alpha-Al2O3 (R-3c), F on O's site next to Zr on Al's site, charge -1, spin 1/2, about C1 symmetry, nucleus: F with 1 Al at 1.73 Å and 1 Zr at 2.11 Å, part of the defect, 2.11 Å from the atom with the most spin; PBEsol on HSE06 geometries (remark: in a test radical the isotropic part was over 25% off the all-electron value); ¹⁹F isotropic hyperfine interaction A_iso 21.5 MHz; ¹⁹F axial hyperfine parameter (A∥ − a_iso)/2 64.0 MHz